Mo3Si (space group Pm-3n), Ar trapped at a vacancy of Si | RPBE on rescaled r2SCAN geometries (remark: not checked against measurements; the small cell strains the interstitial, raising its energy) | base-10 logarithm of the number of vacancies per host atom needed to bind half of the argon atoms at 100 °C -87.5 | base-10 logarithm of the number of vacancies per host atom needed to bind half of the argon atoms at 400 °C -49.1 | base-10 logarithm of the number of vacancies per host atom needed to bind half of the argon atoms at 800 °C -31.3
IrSi (space group Pnma), Ar bound to the Ir vacancy | PBEsol on rescaled r2SCAN geometries (remark: not checked against measurements; the small cell strains the interstitial, raising its energy) | base-10 logarithm of the number of vacancies per host atom needed to bind half of the argon atoms at 100 °C -33.6 | base-10 logarithm of the number of vacancies per host atom needed to bind half of the argon atoms at 400 °C -18.7 | base-10 logarithm of the number of vacancies per host atom needed to bind half of the argon atoms at 800 °C -11.8